We ran LDA on ScInAlN$_{3}$ (P3m1) (under +5.4% shear between [1-100] and [0001]) and found that its theoretical bandgap is 0.76 eV.